DFT results

r2SCAN shifted to the HSE06 gap predicts that UTiO5 in C2/c, No. 15 has an E_onset (direct absorption, α = 1/μm) of 3.61 eV, a calculated optical absorption onset relative to Eg of 0.08 eV, an E_onset (direct absorption, α = 10/μm) of 3.76 eV, an optical absorption coefficient for vertical transitions at a wavelength of 589 nm of 0.00 per μm and a limiting efficiency of a 0.5-micrometre-thick solar cell based on the direct absorption spectrum of 0.9 %.

r2SCAN shifted to the HSE06 gap predicts that Na4PuO4(OH)3·2H2O in P-1, No. 2 has an E_onset (direct absorption, α = 1/μm) of 3.79 eV, a calculated optical absorption onset relative to Eg of 0.17 eV, an E_onset (direct absorption, α = 10/μm) of 4.07 eV, an optical absorption coefficient for vertical transitions at a wavelength of 589 nm of 0.00 per μm and a limiting efficiency of a 0.5-micrometre-thick solar cell based on the direct absorption spectrum of 0.3 %.

r2SCAN shifted to the HSE06 gap predicts that NaGeO(AsO4) in C2/c, No. 15 has an E_onset (direct absorption, α = 1/μm) of 4.71 eV, a calculated optical absorption onset relative to Eg of 0.36 eV, an E_onset (direct absorption, α = 10/μm) of 5.72 eV, an optical absorption coefficient for vertical transitions at a wavelength of 589 nm of 0.00 per μm and a limiting efficiency of a 0.5-micrometre-thick solar cell based on the direct absorption spectrum of 0.0 %.

r2SCAN shifted to the HSE06 gap + SOC gives KTlSeO4 in Cmcm an E_onset (direct absorption, α = 1/μm) of 4.84 eV, a calculated optical absorption onset relative to Eg of 0.06 eV, an E_onset (direct absorption, α = 10/μm) of 4.95 eV, an optical absorption coefficient for vertical transitions at a wavelength of 589 nm of 0.00 per μm and a limiting efficiency of a 0.5-micrometre-thick solar cell based on the direct absorption spectrum of 0.0 %.

r2SCAN+rVV10 shifted to the HSE06 gap gives Ca2PbHgCl8 in P2/m, No. 10 an E_onset (direct absorption, α = 1/μm) of 4.10 eV, a calculated optical absorption onset relative to Eg of 0.37 eV, an E_onset (direct absorption, α = 10/μm) of 4.20 eV, an optical absorption coefficient for vertical transitions at a wavelength of 589 nm of 0.00 per μm and a limiting efficiency of a 0.5-micrometre-thick solar cell based on the direct absorption spectrum of 0.0 %.

r2SCAN+rVV10 shifted to the HSE06 gap gives SnF2 in P-3m1, No. 164 an E_onset (direct absorption, α = 1/μm) of 4.49 eV, a calculated optical absorption onset relative to Eg of 0.47 eV, an E_onset (direct absorption, α = 10/μm) of 4.51 eV, an optical absorption coefficient for vertical transitions at a wavelength of 589 nm of 0.00 per μm and a limiting efficiency of a 0.5-micrometre-thick solar cell based on the direct absorption spectrum of 0.0 %.

r2SCAN+rVV10 shifted to the HSE06 gap gives Sm(HSeO3)(SeO3)·2H2O in P2_12_12_1, No. 19 (remark: 4f levels left out) an E_onset (direct absorption, α = 1/μm) of 6.08 eV, a calculated optical absorption onset relative to Eg of 0.08 eV, an E_onset (direct absorption, α = 10/μm) of 6.33 eV, an optical absorption coefficient for vertical transitions at a wavelength of 589 nm of 0.00 per μm and a limiting efficiency of a 0.5-micrometre-thick solar cell based on the direct absorption spectrum of 0.0 %.

r2SCAN shifted to the HSE06 gap gives double perovskite NaLaMgTeO6 an E_onset (direct absorption, α = 1/μm) of 5.25 eV, a calculated optical absorption onset relative to Eg of 0.53 eV, an E_onset (direct absorption, α = 10/μm) of 5.73 eV, an optical absorption coefficient for vertical transitions at a wavelength of 589 nm of 0.00 per μm and a limiting efficiency of a 0.5-micrometre-thick solar cell based on the direct absorption spectrum of 0.0 %.

r2SCAN+rVV10 shifted to the HSE06 gap gives C8H14Cu2N6O5 in C2/c, No. 15 an E_onset (direct absorption, α = 1/μm) of 3.90 eV, a calculated optical absorption onset relative to Eg of 0.02 eV, an E_onset (direct absorption, α = 10/μm) of 3.90 eV, an optical absorption coefficient for vertical transitions at a wavelength of 589 nm of 0.00 per μm and a limiting efficiency of a 0.5-micrometre-thick solar cell based on the direct absorption spectrum of 0.1 %.

r2SCAN+rVV10 shifted to the HSE06 gap predicts that C11H13BrN2O in P2_1, No. 4 has an E_onset (direct absorption, α = 1/μm) of 4.99 eV, a calculated optical absorption onset relative to Eg of 0.06 eV, an E_onset (direct absorption, α = 10/μm) of 5.10 eV, an optical absorption coefficient for vertical transitions at a wavelength of 589 nm of 0.00 per μm and a limiting efficiency of a 0.5-micrometre-thick solar cell based on the direct absorption spectrum of 0.0 %.

r2SCAN+rVV10 shifted to the HSE06 gap predicts that C13H14Cl2N2Pb in P2_1/m, No. 11 has an E_onset (direct absorption, α = 1/μm) of 4.32 eV, a calculated optical absorption onset relative to Eg of 0.27 eV, an E_onset (direct absorption, α = 10/μm) of 5.32 eV, an optical absorption coefficient for vertical transitions at a wavelength of 589 nm of 0.00 per μm and a limiting efficiency of a 0.5-micrometre-thick solar cell based on the direct absorption spectrum of 0.0 %.

r2SCAN shifted to the HSE06 gap predicts that KLiPuO3 in P2_1/m, No. 11 has an E_onset (direct absorption, α = 1/μm) of 2.86 eV, a calculated optical absorption onset relative to Eg of 0.20 eV, an E_onset (direct absorption, α = 10/μm) of 3.41 eV, an optical absorption coefficient for vertical transitions at a wavelength of 589 nm of 0.00 per μm and a limiting efficiency of a 0.5-micrometre-thick solar cell based on the direct absorption spectrum of 5.7 %.

r2SCAN shifted to the HSE06 gap gives RbO3 in P2_1, No. 4 an E_onset (direct absorption, α = 1/μm) of 3.40 eV, a calculated optical absorption onset relative to Eg of 0.17 eV, an E_onset (direct absorption, α = 10/μm) of 3.42 eV, an optical absorption coefficient for vertical transitions at a wavelength of 589 nm of 0.00 per μm and a limiting efficiency of a 0.5-micrometre-thick solar cell based on the direct absorption spectrum of 0.6 %.

r2SCAN+rVV10 shifted to the HSE06 gap gives C15H10Cl3NO2 in P-1 an E_onset (direct absorption, α = 1/μm) of 3.51 eV, a calculated optical absorption onset relative to Eg of 0.08 eV, an E_onset (direct absorption, α = 10/μm) of 3.51 eV, an optical absorption coefficient for vertical transitions at a wavelength of 589 nm of 0.00 per μm and a limiting efficiency of a 0.5-micrometre-thick solar cell based on the direct absorption spectrum of 1.2 %.

r2SCAN shifted to the HSE06 gap gives Cd2ScSbO6 in R3, No. 146 an E_onset (direct absorption, α = 1/μm) of 4.33 eV, a calculated optical absorption onset relative to Eg of 0.69 eV, an E_onset (direct absorption, α = 10/μm) of 4.89 eV, an optical absorption coefficient for vertical transitions at a wavelength of 589 nm of 0.00 per μm and a limiting efficiency of a 0.5-micrometre-thick solar cell based on the direct absorption spectrum of 0.0 %.

r2SCAN shifted to the HSE06 gap predicts that Cs2HgZn2H6 in P-1 has an E_onset (direct absorption, α = 1/μm) of 3.93 eV, a calculated optical absorption onset relative to Eg of 0.52 eV, an E_onset (direct absorption, α = 10/μm) of 4.20 eV, an optical absorption coefficient for vertical transitions at a wavelength of 589 nm of 0.00 per μm and a limiting efficiency of a 0.5-micrometre-thick solar cell based on the direct absorption spectrum of 0.0 %.